compound, symmetry, case, theory, remark, result
CdZnTe₂, Pmn2₁, "(100) surface, 9.0 Å slab", PBE, -, ionization potential 5.40 eV
W4MoS10, Cm, -, MACE-MPA-0+D3(BJ) (machine-learned potential), -, volume 17.6 Å³/atom
La2Rh2Cd, P4/mbm, "(100) surface, 7.6 Å film", PBEsol, -, work function 2.53 eV
Ru₃Sb, Pm3̄m, "neutral Sb on the Ru site, supercell size: 32 atoms, chemical potential limit: Sb-rich", PBE, doubtful: it includes the strain energy of another functional's geometry, formation energy 1.32 eV
boron nitride, P6̄m2, "ultrathin sheet, 4 layers thick", PBEsol, -, hole mass (harmonic mean over directions) 0.905 m_e
BaLaGaO₄, I4mm, "neutral Ga vacancy defect, 35 atoms per supercell, pure elements as reference", PBE+D3, doubtful: it includes the strain energy of another functional's geometry, formation energy 7.54 eV
CdHgTe₂, P3m1, -, r²SCAN, doubtful, calculated band gap 0.18 eV
cadmium selenide, -, "(110)-oriented slab, thickness: approx. 13 Å", PBE, -, electron affinity 4.59 eV
Ti₃Co₂NiSiGe₂, Pm, -, PBE, -, formation energy -0.67 eV/atom
SnGeSSe, Pm, "neutral S vacancy defect (next to 3 Sn), 32 atoms per supercell, pure elements as reference", rev-vdW-DF2, -, formation energy 2.23 eV
BaPd₂CTe, Pmm2, -, PBEsol, -, lattice constant a 3.912 Å; lattice constant b 3.912 Å; lattice constant c 6.728 Å
WMoSSe3, Cm, "neutral W-on-Mo antisite (next to 3 S and 3 Se), 24-atom cell, from the pure elements", PBE+D3(BJ), -, formation energy 0.27 eV
HfZrNbGeO₈, Pm, -, PBEsol, -, formation energy -2.80 eV/atom
PdPTe, Cm, "neutral Te vacancy defect, 24 atoms per supercell, pure elements as reference", SevenNet-0 (machine-learned potential), -, formation energy 0.50 eV
Al3PAs2, P3m1, "(11-20) surface, 9.9 Å film", PBE, -, electron affinity 4.55 eV
Li₂ClF, P4/mmm, -, r²SCAN, doubtful: the cell and its end members may not have kept one structure, energy of mixing from LiF and LiCl in the Fm-3m structure 193.2 meV/atom